## Fe$_4$Co$_2$Al$_3$Si$_3$ (Imm2)
TM results
remark: doubtful: it includes the strain energy of another functional's geometry
energy relative to the composition-weighted average of Co$_2$AlSi and Fe$_2$AlSi in their Fm$\bar{3}$m forms: -41.32 meV atom⁻¹